TlBiTe2 (R-3m): theory against experiment

Density. Experiment gives 8.15 g/cm³ (X-ray density) and 8.06 g/cm³. Calculations give 8 g/cm³ with r2SCAN+rVV10, 8.221 g/cm³ with DFT (PBEsol), 8.12 g/cm³ with vdW-DF-cx, 8.44 g/cm³ with HSE06+D3, 7.81 g/cm³ with hybrid DFT (HSE06), 7.645 g/cm³ with DFT (PBE), 8.19 g/cm³ with HSEsol, 7.78 g/cm³ with DFT (r2SCAN) and 7.89 g/cm³ with rev-vdW-DF2.